Computed values

Compound, System, Theory, Remark, Segregation energy relative to the most stable bulk Mo site (negative = bound) [eV]
interstitial C at the asymmetric 35.4° grain boundary (1 -4 1)/(-11 -4 5) (Σ27) in bcc Mo, "site ranked 14 of 67 from the most stable by a learned potential, 0.79 solute atoms per nm²", PBEsol, not checked against measurements, -1.50